DFT results

compound	symmetry	case	functional	hole eff. mass (directional harmonic avg.) [mₑ]
SnSb2Te4	R-3m	sheet, 2 layers	rev-vdW-DF2	1.509